| Compound | Space group | Case | Method | Result | measured |
|---|---|---|---|---|---|
| MgFeF5 | C2/c | - | r2SCAN+U | maximum atomic magnetic moment μ_max 4.07 Bohr magnetons; magnetic polarization J 0.00 T; energy by which FM order is favored over the best competing order -22 meV per magnetic atom | - |
| Mg2AlO2(BO3) | P2/m | - | DFT-r2SCAN | theoretical density 3.34 g cm⁻³; formation energy with respect to competing phases 82 meV atom⁻¹; atomisation energy per atom 5.99 eV/atom | - |
| Ni2SbTe2 | P6_3/mmc | - | r2SCAN+rVV10 | occupied Ni d-state mismatch relative to palladium 0.64 eV | - |
| dibarium titanate (Ba2TiO4) | C2/m | temperature: 300 | DFT-r2SCAN | lattice thermal conductivity along the c axis at 300 K (BTE, r2SCAN) 1.56 W m-1 K-1 | - |
| Zn3Mn5O8 | C2 | - | DFT-PBE | maximum atomic magnetic moment μ_max 3.76 Bohr magnetons; magnetic polarization J 0.29 T; absolute DOS spin polarization at EF 83 %; energy by which FM order is favored over the best competing order -254 meV per magnetic atom | - |
| SrMgZnN2 | Pnma | - | HSEsol | E_form -0.53 eV/atom | - |
| titanium(III) oxyfluoride (TiOF) | Pmn2_1 | - | r2SCAN+U | calculated minimum direct energy gap 1.66 eV | - |
| PtAuF6 | C2/m | - | DFT-r2SCAN | cell volume per atom 15.1 Å³/atom | - |
| RbCaRu4SiAs3 | I4/mmm | - | DFT-r2SCAN | cell volume per atom 20.2 Å³/atom | - |
| BaSrOSe | P4/nmm | - | DFT-r2SCAN | magnetic moment per atom 0.00 μB per atom | - |
| Rb2PtAs2 | Cmcm | - | DFT-HSE06 | calculated Eg 1.36 eV | - |
| UNpWB6 | Pbam | - | DFT-r2SCAN | maximum atomic magnetic moment μ_max 2.36 Bohr magnetons; magnetic polarization J 0.00 T; absolute DOS spin polarization at EF 0.0 %; energy by which FM order is favored over the best competing order -63 meV per magnetic atom | - |
| RbFeSBr2 | Cmcm | - | r2SCAN+rVV10 | cell volume per atom 30.3 Å³/atom | - |
| Ta2TcFe | Fm-3m | - | DFT-PBE | E_form -0.29 eV/atom | - |
| orthorhombic LaYO3 | Pnma | - | the RPA on formation and cohesion (on PBEsol's orbitals) | ACFDT-RPA formation energy -3.70 eV/atom | - |
| NaTl2CrCl6 | P-3m1 | - | r2SCAN+U | theoretical density 4.08 g cm⁻³ | - |
| LiLaBi2 | P4/nmm | - | DFT-r2SCAN | E_form -0.90 eV/atom | - |
| manganese(II) metavanadate (MnV2O6) | P4_2/mnm | - | r2SCAN+U | E_form -2.27 eV/atom | MnV2O6 (C2/m): formation enthalpy = -477.9 kcal/mol (powder, 298.15 K, from the elements, solution calorimetry) |
| (H3O)I | R3m | - | r2SCAN+rVV10 | E_form -0.69 eV/atom | - |
| ZrZn | R-3m | - | r2SCAN+rVV10 | calculated Eg 0.00 eV | - |
| palladium difluoride (PdF2) | Pbca | - | DFT-HSE06 | calculated minimum direct energy gap 3.42 eV; theoretical density 5.43 g cm⁻³ | PdF2 (phase not stated): density = 5.8 g/cm³ (293 K) |
| molybdenum(III) chloride (MoCl3) | P6_3/mcm | - | r2SCAN+rVV10 | magnetic moment per atom 0.75 μB per atom | - |
| pyrite-type OsS2 | Pa-3 | - | DFT-r2SCAN | theoretical density 9.42 g cm⁻³; formation energy with respect to competing phases -496 meV atom⁻¹; atomisation energy per atom 5.17 eV/atom | density = 9.47 g/cm³ (cubic), cohesive energy = 5.11 eV per atom (heats of formation) |
| AcTeI | P4/nmm | - | DFT-HSE06 | calculated minimum direct energy gap 1.41 eV | - |
| barium monouranate (BaUO4) | I4_1/a | - | DFT-r2SCAN | E_form -3.20 eV/atom | BaUO4 (Pbcm): formation enthalpy = -1993.8 kJ/mol (298.15 K, solution calorimetry) |
| CsSbO3 | R-3 | - | DFT-r2SCAN | E_form -1.71 eV/atom | - |
| Na2CdO2 | Iba2 | - | DFT-HSE06 | calculated minimum direct energy gap 2.29 eV | - |
| RbNbO2 | P6_3/mmc | - | DFT-HSE06 | calculated Eg 1.50 eV | - |
| NaBa2ZrN3 | P4/nmm | - | DFT-r2SCAN | calculated minimum direct energy gap 0.52 eV | - |
| Fe7O9F3 | R3 | - | r2SCAN+U | maximum atomic magnetic moment μ_max 4.00 Bohr magnetons; magnetic polarization J 0.29 T; energy by which FM order is favored over the best competing order -231.1 meV per magnetic atom | - |
| FeAmO3 | Pnma | - | r2SCAN+U | magnetic moment per atom 1.20 μB per atom | - |
| potassium diiodoaurate(I) (KAuI2) | P2_1/c | - | r2SCAN+rVV10 | theoretical density 5.45 g cm⁻³; atomisation energy per atom 2.73 eV/atom | - |